First-principles data

When the (110) surface of BaSr2CrF8 in P-1 (3.5 Å film) is calculated with MACE-MPA-0 (machine-learned potential), the surface formation energy is 0.3 J m-2.
When the P(C) defect in a sheet of Sc4C2F3 (1 in 8) is calculated with PBEsol (remark: doubtful), the work function is 3.8 eV.